DFT results

Al$_{2}$ScLi (space group #225) by PBE => density 2.46 g/cm³, cohesive energy 3.41 eV/atom, states at Fermi level 0.31 per eV per atom
CoMnSrSi$_{2}$ (space group #123) by r2SCAN => density 4.84 g/cm³, energy above competing phases 67 meV/atom, cohesive energy 4.25 eV/atom, states at Fermi level 0.39 per eV per atom
LuPdAl (space group P-62m) by PBE => density 8.84 g/cm³, energy above competing phases 13 meV/atom, cohesive energy 4.63 eV/atom, states at Fermi level 0.66 per eV per atom
WTl$_{2}$LiCl$_{6}$ (space group #225) by r2SCAN+rVV10 => density 5.63 g/cm³, energy above competing phases 53 meV/atom, cohesive energy 3.57 eV/atom
Ag$_{3}$SCl (space group #146) by r2SCAN => density 6.01 g/cm³, energy above competing phases 17 meV/atom, cohesive energy 2.89 eV/atom
PbZn(OH)4 (space group C2) by r2SCAN+rVV10 => density 5.57 g/cm³, energy above competing phases 23 meV/atom, cohesive energy 3.76 eV/atom
Be$_{2}$YF$_{7}$ (space group #12) by r2SCAN => density 1.98 g/cm³, energy above competing phases 87 meV/atom, cohesive energy 5.60 eV/atom
CuFeSe2 (space group R3m) by r2SCAN => density 5.42 g/cm³, cohesive energy 3.71 eV/atom; vs experiment: CuFeSe2 (eskebornite, Pm-3m): density 5.35 g/cm³ (directly measured)